DFT results

| Crystal | Symmetry | Case | Method | Remark | ΔEf [eV per atom] |
|---|---|---|---|---|---|
| AsClSe | P63mc | nanosheet, 1-layer | HSE06+D3(BJ) | doubtful: it includes the strain energy of another functional's geometry | -0.26 |
| cobalt digermanide (CoGe2) | I4/mcm | - | BLYP | doubtful: it includes the strain energy of another functional's geometry | 0.22 |
| Co2NiPtCu6 | Pm | - | HSE | doubtful: the cell isn't fully relaxed | -0.06 |
| HfZr3Ti4Al6 | Imm2 | - | r²SCAN | - | -0.47 |
| intermetallic MgRuIrSn | F-43m | - | HSE | doubtful: it includes the strain energy of another functional's geometry | -0.47 |
| ordered YAl0.5Ga0.5O3 | P21/c | - | GGA-PBEsol | - | -3.16 |
| Sc3Zr | P-6m2 | - | LDA | doubtful: it includes the strain energy of another functional's geometry | 0.04 |
| intermetallic Ba3Bi2 | P-3m1 | - | MACE-MPA-0 (machine-learned potential) | - | -0.92 |